First-principles data

We ran DFT-PBEsol on GeSnO3 [Pm-3m] (remark: without LO-TO splitting) and found that its highest zone-center phonon frequency is 759 cm⁻¹.